According to HSE06+D3, a nanosheet of MgBi2F12 (P-1) (1-layer) has an EA of 7.29 eV. At the r2SCAN level, the (100) facet of silver thioarsenate (Pmn2_1) (15.5 Å thick film) shows an EA of 4.60 eV.